rev-vdW-DF2 run on Ru(cyclo[CCHCHCHCH]) on the Ru(10-11) surface finished: shortest bond from adsorbate Ru to surface Ru = 2.37 Å, shortest bond from adsorbate C to surface Ru = 2.15 Å, Ru-C bond length within the adsorbate = 2.01 Å, longest C-C bond length within the adsorbate = 1.48 Å